[HSE06-D3(BJ)//r2SCAN+rVV10] clean GaP(110), etch step SOCl2(g) → Cl (on 1 Ga) + SOCl (on 1 P) (SOCl2 breaking its S-Cl bond), periodic surface cell, 1.25 nm² in area (remark: not checked against measurements): initial-state adsorption energy E_ads (negative values indicate binding) = -0.85 eV, E(product) − E(separated reactants) = -1.93 eV
[rev-vdW-DF2] elementary step SiCl4(ads) → SiCl3(ads) + Cl(ads) on CsCl-structured RuSi(110) terminated by both Ru and Si, at a trimethylenemethane precoverage of 2.1 nm⁻², 0.97 nm² cell, tmm: trimethylenemethane (remark: this method missed its lab check on clean surfaces' barriers; DFT didn't follow the whole path; the clean surface's value is doubtful): E_TS(covered) − E_TS(clean), both relative to the gas phase = -0.01 eV
[r2SCAN-D4//ωB97X-D3(BJ)] encounter complex in the gas-phase protolytic reaction of Al(CH3)ClF with HF yielding AlClF2 and CH4, spin-zero state (remark: not checked against measurements): enthalpy at 298 K with respect to the infinitely separated reactants = -57.6 kJ/mol
[PBEsol on HSE06 geometries] disilicon dinitride oxide in Cmc21, Mn substituting for Si (MnSi), charge 0, spin 3/2, about C1 symmetry, nucleus: Si with 1 O at 1.62 Å and 3 N at 1.70 to 1.73 Å, 3.02 Å from the atom with the most spin: atomic spin population (Voronoi partitioning) = 0.017 electrons
[PBEsol on HSE06 geometries] diamond cubic Si in Fd-3m, Bi on Si's site next to Pt on Si's site, charge 0, spin 1/2, about Cs symmetry, nucleus: Si with 3 Si at 2.34 Å and 1 Bi at 2.63 Å, 4.43 Å from the atom with the most spin (remark: the ground state is unsure): atomic spin population (Voronoi partitioning) = 0.062 electrons
[PBE0-D3(BJ)] gaseous CH2CCHNCH2: shortest C-H interatomic distance = 1.080 Å, r_max(C–H) = 1.10 Å, r_min(C–C) = 1.290 Å, longest C–C bond distance = 1.31 Å, shortest C-N interatomic distance = 1.270 Å, r_max(C–N) = 1.39 Å
[DFT-r2SCAN] HfO2 in Pca21, Si on Hf's site next to Zr on Hf's site, charge -1, C1 symmetry, local vibrational mode: the only one, mainly a stretch of O-Si (remark: its lab check passed, but had no case like this; may lie within the host's longitudinal optical band): ²⁸Si→³⁰Si isotope shift of the harmonic frequency for the defect's Si atom = -5.2 cm-1, harmonic isotopic shift on replacing ¹⁶O with ¹⁸O at a site 1.68 Å from the defect's Si = -27.4 cm-1
[LAK on r2SCAN geometries] amorphous gallium-zinc oxide (5:1 Ga:Zn), Ga atom (bonded to 4 O; 2.59 Å from the defect) at interstitial H (charge +1; as a hydroxyl; nearest metals Ga at 2.3 Å, Ga at 2.4 Å, Ga at 2.5 Å, Ga at 2.6 Å and Ga at 3.4 Å) (remark: such values missed their lab check; a learned potential made the glass; includes a lasting rearrangement of the glass): NQCC C_Q for Ga-71 = 22.9 MHz
[LAK on r2SCAN geometries] cubic SrTiO3 (Pm-3m) doped with La on 6.25% of the Sr sites (1.0×10²¹ cm⁻³), neutral dopants on a regular lattice, r2SCAN cell of the dopant-free crystal, SOC off (remark: not checked against measurements; forms that distort the whole host were lower): dopant-induced VB edge shift (host-core reference) = -0.059 eV, band-unfolding weight of the VBM state = 99 %, lanthanum character of the valence band edge = 0.2 %, doping-induced conduction band edge shift (aligned at the host cores) = 0.058 eV, spectral weight retained by the conduction band edge = 100 %, La character at the bottom of the conduction band = 0.2 %
[rev-vdW-DF2 + harmonic transition-state theory] inward hopping of F at the Ir (111) facet, θ = 1.7 F atoms nm⁻², penetration from the preferred surface site to the preferred site 2.15–4.3 Å deep (remark: not checked against measurements; the saddle leads to a state with a displaced host atom): common logarithm of the first-order rate constant (s⁻¹) at 200 °C = -61.6, common logarithm of the first-order rate constant (s⁻¹) at 300 °C = -48.8, common logarithm of the first-order rate constant (s⁻¹) at 400 °C = -39.8
[DFT-r2SCAN] C in Fd-3m, Al on C's site next to a vacancy of C, net spin 1 μB at charge 0 and 2 μB at charge -1 (remark: from an extrapolated curve; such values missed their lab check): structural relaxation energy of the q = 0 state from the atomic positions of the q = -1 state = 0.04 eV, Huang–Rhys factor in charge state 0, starting from the geometry of charge state -1 = 0.32
[HSE06 ΔSCF on r2SCAN+rVV10 geometries] bare MgO(100), N atom (in a molecule with no bond to the surface; bonded to 2 C and Hf; one of 3 alike) of intact adsorbed HfCp(NMe2)3, coverage 0.71 per nm² (remark: its lab check passed, but had no case like this): N 1s binding energy (referenced to the vacuum level of the adsorbate-free surface, calibrated to one measured line) = 402.98 eV
[LC-ωPBE-D3(BJ)/SMD//B3LYP-D4] breaking of the silicon-oxygen (Si-O) bond of Si(CH2OH)(OH)2-OSiH3, a cluster model of a low-k film or a silane monolayer, by HF plus H3O⁺ in water, extra explicit H2O: 3, etchant: 1 mol/L, preassociated, mechanism: associative (remark: this method missed its lab check; the change with temperature is unreliable): log10 of the pseudo-first-order Eyring rate constant per bond in s⁻¹ at 80 °C and 1 mol/L preassociated etchant = 3.8
[PBEsol on rescaled r2SCAN geometries] MoP in P-6m2, free-standing 0.65 nm thick (11-20) film, 4 atomic layers, with 5.6 Cl atoms/nm² adsorbed in an ordered layer on the top face (remark: functionals differ widely on its moments): N(E_F) per atom of the conductor = 0.886 states/(eV atom)
[DFT-PBEsol] Ru(0001) (clean), band of the rock of CH3 bonded to Si (mixed with the rock of CH3 bonded to Ru and Si; the higher in wavenumber of 2 such; one mode per cell) at the reacting site before the step SiMe3* → SiMe2* + Me* (earlier: SiMe3(NMe2) dissociates at its bond to NMe2), computational cell 1.0 nm² in area (remark: such values missed their lab check in r2SCAN+rVV10): vibrational frequency in the harmonic approximation = 782 cm-1
[BEEF-vdW on rev-vdW-DF2 geometries] clean NiAl(110) surface, ordered monolayer of the carboxylic acid C5H10O2 (R-COOH → RCOO* + ½ H2, R = butyl) (remark: this kind of calculation missed its lab check): most favorable packing density by energy per molecule (3.46 or 4.33) = 4.33 molecules/nm²
[DFT-r2SCAN] 4H-silicon carbide in P63mc, Mg–Cl defect pair (MgSi–ClC), 4H polytype, charge -1, on the C site with 4 Si at 1.88 to 1.90 Å and the Si site with 4 C at 1.88 to 1.89 Å, atom: Mg with 3 C at 2.02 to 2.03 Å and 1 Cl at 2.30 Å, part of the defect: ground-state q_Bader(Mg) = 1.56 e
[DFT (LDA)] P21/c Hf0.5Zr0.5O2 co-doped with 6.25% Al on the cation sublattice and 3.12% H on the anion sublattice, fully relaxed Hf15Zr15Al2O62H2 supercell, one special quasi-random structure: mean static k value at fixed strain = 18.0, minimum principal value of the static relative permittivity tensor at fixed strain = 14.9, middle eigenvalue of the static dielectric tensor at fixed strain = 18.5, highest principal component of the static clamped-strain permittivity = 20.5
[r2SCAN on r2SCAN+rVV10 geometries] vitreous SrTiO3, reaction Sr-O + NH3 → Sr-NH2 + H-O of one molecule with one Sr-O bond, minimum encountered when sampling such bonds (remark: barely checked against measurements; a learned potential made the glass; probably about 0.2 eV too low, to judge by coupled cluster on molecules; the search is unsure in glasses with a metal; the attacked bond doesn't fully break): reaction barrier measured from the free molecule and the empty glass = 0.50 eV
[optB88-vdW//rev-vdW-DF2] dissociation of adsorbed N2H4 into 2 adsorbed NH2 on Mo(110) with 1.1 preadsorbed C6H6 per nm², slab area 1.75 × 10⁻¹⁴ cm² per cell (remark: the same calculation in rev-vdW-DF2 missed its lab check on clean surfaces' barriers; any barrier to entering the layer is left out): transition-state energy referenced to the vapor-phase reactant = -1.13 eV
[ωB97M-V/SMD//B3LYP-D4] the aqueous cleavage of the Ge-Si bond of Ge(SiH3)(OH)2-SiH3 (a cluster model of SiGe) by OH⁻, no further explicit waters, etchant at 1 mol/L, associative path (remark: this method missed its lab check; with so few waters the separated reactants lie too high, so the etchant seems too reactive): ΔE_el(separated reactants → product complex) = -77.1 kJ/mol
[RPBE on rescaled rev-vdW-DF2 geometries] single Rh-for-Si substitution in the terminating Si plane of TaSi2(10-12), Rh displaced from the lattice site after relaxation (remark: the same calculation in rev-vdW-DF2 missed its lab check on pure metals): energy to replace one silicon atom with rhodium using the elemental solids as reservoirs = 0.90 eV, segregation energy relative to the equivalent site 4.2 Å below the surface (negative if this site is favored) = -0.17 eV
[r2SCAN+rVV10 on r2SCAN geometries] rhodium in Fm-3m, brittle cleavage along a (111) sheet of Sn solutes occupying Rh lattice sites, 4.0 Sn atoms/nm² (1 per 4 primitive surface cells), charge-neutral supercell, cleaved between atomic layers 2.19 Å apart (remark: not checked against measurements): change in rigid work of separation per Sn atom relative to the pure crystal = -1.05 eV, ideal cleavage strength (rigid separation, estimated at the opening where the r2SCAN stress peaks) = 32.4 GPa, relative change in cohesive strength vs. the pure crystal (estimated at the r2SCAN peak-stress separation) = -12.7 %
[DFT-HSE06] HfO2/SiO2 on a (001)-oriented silicon substrate, O atom (bonded to 3 Hf at 2.00 to 2.12 Å; 2.6 Å from the defect's centre; 4.5 Å into the amorphous HfO2 from the SiO2/HfO2 interface nearest the channel's upper face) at an O vacancy (charge +2; 3.5 Å into the amorphous HfO2 from the SiO2/HfO2 interface nearest the channel's upper face) in a stack (remark: one small model of the interface; atoms move off their sites; the defect has rebonded away from its first site): IAO partial charge on O in the ground state = -0.77 e